With r2SCAN+rVV10, we obtain for a freestanding Hf0.5Zr0.5O2 membrane with (110) faces and 8 cation layers, derived from the polar oIII polymorph (Pca2_1) (P ∥ c, alternating Hf/Zr planes, 3 O_ads (peroxo) per face per 37 Å²) (remark: not checked against measurements) a mean bond length of peroxide O bound to 3 cations (at the face with the higher vacuum level) of 2.20 Å and a mean Bader charge of peroxide O bound to 3 cations (at the face with the higher vacuum level) of -0.79 e.